Simulation summary

With PBEsol on r²SCAN+rVV10 geometries, we obtain for a shorted capacitor of tetragonal (P4mm) BaTiO3 (001) between Ru(0001) electrodes (11 cation planes thick, ending in TiO2, hcp Ru strained to fit the film, abrupt single-domain model) (remark: the same calculation in r2SCAN+rVV10 missed its lab check; carriers spilled into the film in r2SCAN+rVV10, so barriers and fields reflect a pinned band edge, not the interface; includes any change in the interface's bonding) a change in the electron barrier on polarization switching (pointing away from the electrode minus toward it) of 0.26 eV.
Calculations on an MFM capacitor at V = 0 (film: Pca21 Hf0.5Zr0.5O2 (001), both electrodes: TiN (111) with N termination) (8 cation planes thick, ordered alloy, rock-salt TiN strained to fit the film, abrupt single-domain model, polarization counted from cubic fluorite, with 1/2 H added for each outermost cation at its top interface, at the bottom electrode) with PBEsol on r²SCAN+rVV10 geometries (remark: the same calculation in r2SCAN+rVV10 missed its lab check; an electrode reconstructed; includes any change in the interface's bonding) yield a change in the electron barrier on polarization switching (pointing away from the electrode minus toward it) of -1.59 eV.
With r²SCAN+rVV10, we obtain for a short-circuited Mo(110)/Hf0.5Zr0.5O2(001)/Mo(110) capacitor with a polar Pca2_1 film (8 cation planes thick, ordered alloy, bcc Mo strained to fit the film, abrupt single-domain model, polarization counted from cubic fluorite, with Ta in place of the metal of the electrode's first plane at its top interface, at the top electrode) (remark: this method missed its lab check; includes any change in the interface's bonding) a change in the electron barrier on polarization switching (pointing away from the electrode minus toward it) of 0.09 eV and an effective screening length of 0.007 Å.
Calculations on a short-circuited Pt(111)/Hf0.5Zr0.5O2(111)/Pt(111) capacitor with the film in the ferroelectric Pca2_1 phase (6 cation planes thick, ordered alloy, fcc Pt strained to fit the film, abrupt single-domain model, polarization counted from cubic fluorite, with 1/2 N added for each outermost cation at its top interface, at the top electrode) with r²SCAN+rVV10 (remark: this method missed its lab check; an electrode reconstructed; includes any change in the interface's bonding) yield a change in the electron barrier on polarization switching (pointing away from the electrode minus toward it) of 0.75 eV and an effective screening length of 0.125 Å.
With PBEsol with a finer k-mesh on r²SCAN+rVV10 geometries, we obtain for a shorted capacitor of polar (Pca21) Hf0.5Zr0.5O2 (111) between Ru(0001) electrodes (6 cation planes thick, ordered alloy, hcp Ru strained to fit the film, abrupt single-domain model, polarization counted from cubic fluorite, with Mg in place of all the outermost cations and 1 O removed for each outermost cation at its top interface, at the bottom electrode) (remark: the same calculation in r2SCAN+rVV10 missed its lab check; includes any change in the interface's bonding) a change in the electron barrier on polarization switching (pointing away from the electrode minus toward it) of -0.22 eV.
With PBEsol on r²SCAN+rVV10 geometries, we obtain for an MFM capacitor at V = 0 (film: Pca21 Hf0.5Zr0.5O2 (001), both electrodes: TaN (111) with Ta termination) (8 cation planes thick, ordered alloy, rock-salt TaN strained to fit the film, abrupt single-domain model, polarization counted from cubic fluorite, with 1 O removed for each outermost cation at its top interface, at the bottom electrode) (remark: the same calculation in r2SCAN+rVV10 missed its lab check; an electrode reconstructed; includes any change in the interface's bonding) a change in the electron barrier on polarization switching (pointing away from the electrode minus toward it) of -0.83 eV.
With PBEsol with a finer k-mesh on r²SCAN+rVV10 geometries, we obtain for the short-circuited TiB2/wz-Ga0.67Sc0.33N/TiB2 heterostructure (Ti-terminated electrodes, all layers (0001)-oriented) (8 cation planes thick, ordered alloy with zigzag chains of the rarer cation, AlB2-type TiB2 strained to fit the film, single domain) (remark: the same calculation in r2SCAN+rVV10 missed its lab check; the electrode is strained by up to 5.3%; an interface reacted; rough, as the potential in the film isn't linear; includes any change in the interface's bonding) a change in the electron barrier on polarization switching (pointing away from the electrode minus toward it) of -0.37 eV.
With LDA on r²SCAN+rVV10 geometries, we obtain for a shorted capacitor of polar (Pca21) HfO2 (001) between Hf(0001) electrodes (8 cation planes thick, hcp Hf strained to fit the film, abrupt single-domain model, polarization counted from cubic fluorite) (remark: the same calculation in r2SCAN+rVV10 missed its lab check; the electrode is strained by up to 5.6%; includes any change in the interface's bonding) a change in the electron barrier on polarization switching (pointing away from the electrode minus toward it) of -0.60 eV.
With RPBE on r²SCAN+rVV10 geometries, we obtain for a short-circuited Mo(110)/HfO2(001)/Mo(110) capacitor with a polar Pca2_1 film (8 cation planes thick, bcc Mo strained to fit the film, abrupt single-domain model, polarization counted from cubic fluorite, with 1/2 O removed for each outermost cation at its top interface, at the bottom electrode) (remark: the same calculation in r2SCAN+rVV10 missed its lab check; includes any change in the interface's bonding) a change in the electron barrier on polarization switching (pointing away from the electrode minus toward it) of -0.70 eV.
Calculations on a shorted MIM capacitor with a wurtzite Al0.67Sc0.33N(0001) dielectric and Pt(111) electrodes (8 cation planes thick, ordered alloy with zigzag chains of the rarer cation, fcc Pt strained to fit the film, abrupt single-domain model, with Ta in place of the metal of the electrode's first plane at its top interface, at the top electrode) with spin-polarized r²SCAN+rVV10 on geometries relaxed without spin (remark: the same calculation in r2SCAN+rVV10 missed its lab check; an electrode reconstructed; includes any change in the interface's bonding) yield a change in the electron barrier on polarization switching (pointing away from the electrode minus toward it) of -1.01 eV.
Calculations on an MFM capacitor at V = 0 (film: Pca21 ZrO2 (001), both electrodes: TiN (111) with Ti termination) (8 cation planes thick, rock-salt TiN strained to fit the film, abrupt single-domain model, polarization counted from cubic fluorite, with 1/2 N added for each outermost cation at its top interface, at the bottom electrode) with PBEsol on r²SCAN+rVV10 geometries (remark: the same calculation in r2SCAN+rVV10 missed its lab check; a band edge is near the Fermi level in r2SCAN+rVV10, so carriers may spill into the film; electrons in the film probably pin an interface's barrier; includes any change in the interface's bonding) yield a change in the electron barrier on polarization switching (pointing away from the electrode minus toward it) of 0.54 eV.
With TASK on r²SCAN+rVV10 geometries, we obtain for a shorted capacitor of polar (Pca21) Hf0.5Zr0.5O2 (001) between Nb(110) electrodes (8 cation planes thick, ordered alloy, bcc Nb strained to fit the film, abrupt single-domain model, polarization counted from cubic fluorite) (remark: the same calculation in r2SCAN+rVV10 missed its lab check; includes any change in the interface's bonding) a change in the electron barrier on polarization switching (pointing away from the electrode minus toward it) of 0.10 eV.
With r²SCAN+rVV10, we obtain for the short-circuited V/PbZr0.5Ti0.5O3/V heterostructure (tetragonal P4mm film, all layers (001)-oriented) (17 cation planes thick, ending in (Zr,Ti)O2, ordered alloy, bcc V strained to fit the film, abrupt single-domain model) (remark: this method missed its lab check; the electrode is strained by up to 5.3%; carriers spilled into the film in r2SCAN+rVV10, so barriers and fields reflect a pinned band edge, not the interface; electrons in the film probably pin an interface's barrier; includes any change in the interface's bonding) a change in the electron barrier on polarization switching (pointing away from the electrode minus toward it) of 0.25 eV.
With PBEsol with a finer k-mesh on r²SCAN+rVV10 geometries, we obtain for a shorted MIM capacitor with a wurtzite Al0.67Sc0.33N(0001) dielectric and Pd(110) electrodes (8 cation planes thick, ordered alloy with zigzag chains of the rarer cation, fcc Pd strained to fit the film, abrupt single-domain model) (remark: the same calculation in r2SCAN+rVV10 missed its lab check; the electrode is strained by up to 5.6%; an electrode reconstructed; includes any change in the interface's bonding) a change in the electron barrier on polarization switching (pointing away from the electrode minus toward it) of 0.70 eV.
With RPBE on r²SCAN+rVV10 geometries, we obtain for a short-circuited W(110)/Hf0.5Zr0.5O2(001)/W(110) capacitor with a polar Pca2_1 film (8 cation planes thick, ordered alloy, bcc W strained to fit the film, abrupt single-domain model, polarization counted from cubic fluorite, with Ta in place of all the outermost cations and 1/2 O added for each outermost cation at its top interface, at the bottom electrode) (remark: the same calculation in r2SCAN+rVV10 missed its lab check; includes any change in the interface's bonding) a change in the electron barrier on polarization switching (pointing away from the electrode minus toward it) of -0.50 eV.
Calculations on a shorted capacitor of wurtzite Al0.67Sc0.33N (0001) on Pt(111) and under W-ended WN(0001) (8 cation planes thick, ordered alloy with zigzag chains of the rarer cation, fcc Pt and NiAs-type WN strained to fit the film, abrupt single-domain model, at the bottom electrode) with r²SCAN+rVV10 (remark: this method missed its lab check; includes any change in the interface's bonding) yield a change in the electron barrier on polarization switching (pointing away from the electrode minus toward it) of -0.43 eV and an effective screening length of -0.017 Å.
With RPBE on r²SCAN+rVV10 geometries, we obtain for a short-circuited capacitor of tetragonal P4mm PbZr0.5Ti0.5O3(001) with Co-terminated CoAl(001) electrodes (17 cation planes thick, ending in (Zr,Ti)O2, ordered alloy, CsCl-type CoAl strained to fit the film, abrupt single-domain model) (remark: the same calculation in r2SCAN+rVV10 missed its lab check; sensitive to spin; a band edge is near the Fermi level in r2SCAN+rVV10, so carriers may spill into the film; includes any change in the interface's bonding) a change in the electron barrier on polarization switching (pointing away from the electrode minus toward it) of 1.18 eV.
Calculations on a short-circuited Ru(0001)/ZrO2(111)/Ru(0001) capacitor with a polar Pca2_1 film (6 cation planes thick, hcp Ru strained to fit the film, abrupt single-domain model, polarization counted from cubic fluorite, with 1/2 O removed and 1/2 F added for each outermost cation at its top interface, at the top electrode) with LDA on r²SCAN+rVV10 geometries (remark: the same calculation in r2SCAN+rVV10 missed its lab check; includes any change in the interface's bonding) yield a change in the electron barrier on polarization switching (pointing away from the electrode minus toward it) of -0.29 eV.
Calculations on (0001)-oriented wurtzite Zn0.67Mg0.33O between short-circuited aluminum-terminated RuAl(001) electrodes (8 cation planes thick, ordered alloy with zigzag chains of the rarer cation, CsCl-type RuAl strained to fit the film, abrupt single-domain model) with RPBE on r²SCAN+rVV10 geometries (remark: the same calculation in r2SCAN+rVV10 missed its lab check; the electrode is strained by up to 5.9%; sensitive to the k-mesh; carriers spilled into the film in r2SCAN+rVV10, so barriers and fields reflect a pinned band edge, not the interface; includes any change in the interface's bonding) yield a change in the electron barrier on polarization switching (pointing away from the electrode minus toward it) of 0.33 eV.
Calculations on a shorted capacitor of polar (Pca21) Hf0.5Zr0.5O2 (001) between Si-ended CoSi2(001) electrodes (12 cation planes thick, ordered alloy, fluorite-type CoSi2 strained to fit the film, abrupt single-domain model, polarization counted from cubic fluorite) with TASK on r²SCAN+rVV10 geometries (remark: the same calculation in r2SCAN+rVV10 missed its lab check; the electrode is strained by up to 5.1%; includes any change in the interface's bonding) yield a change in the electron barrier on polarization switching (pointing away from the electrode minus toward it) of -0.05 eV.
Calculations on a short-circuited Ir(111)/Hf0.5Zr0.5O2(111)/Ir(111) capacitor with the film in the ferroelectric Pca2_1 phase (6 cation planes thick, ordered alloy, fcc Ir strained to fit the film, abrupt single-domain model, polarization counted from cubic fluorite, with 1 O added for each outermost cation at its top interface, at the top electrode) with PBEsol on r²SCAN+rVV10 geometries (remark: the same calculation in r2SCAN+rVV10 missed its lab check; includes any change in the interface's bonding) yield a change in the electron barrier on polarization switching (pointing away from the electrode minus toward it) of 0.09 eV.
With PBEsol on r²SCAN+rVV10 geometries, we obtain for a RuAl/Hf0.5Zr0.5O2/RuAl capacitor (polar Pca2_1 (001) film, (110) electrodes, short-circuited) (8 cation planes thick, ordered alloy, CsCl-type RuAl strained to fit the film, abrupt single-domain model, polarization counted from cubic fluorite, with 1/2 O removed and 1/2 N added for each outermost cation at its top interface, at the top electrode) (remark: the same calculation in r2SCAN+rVV10 missed its lab check; includes any change in the interface's bonding) a change in the electron barrier on polarization switching (pointing away from the electrode minus toward it) of -0.02 eV.
With LDA on r²SCAN+rVV10 geometries, we obtain for a short-circuited W(110)/HfO2(001)/W(110) capacitor with a polar Pca2_1 film (8 cation planes thick, bcc W strained to fit the film, abrupt single-domain model, polarization counted from cubic fluorite, with 1/2 H added for each outermost cation at its top interface, at the top electrode) (remark: the same calculation in r2SCAN+rVV10 missed its lab check; includes any change in the interface's bonding) a change in the electron barrier on polarization switching (pointing away from the electrode minus toward it) of -0.16 eV.
Calculations on a short-circuited Rh(111)/Hf0.5Zr0.5O2(111)/Rh(111) capacitor with the film in the ferroelectric Pca2_1 phase (6 cation planes thick, ordered alloy, fcc Rh strained to fit the film, abrupt single-domain model, polarization counted from cubic fluorite, with 1 O removed for each outermost cation at its top interface, at the top electrode) with PBEsol with a finer k-mesh on r²SCAN+rVV10 geometries (remark: the same calculation in r2SCAN+rVV10 missed its lab check; includes any change in the interface's bonding) yield a change in the electron barrier on polarization switching (pointing away from the electrode minus toward it) of 0.26 eV.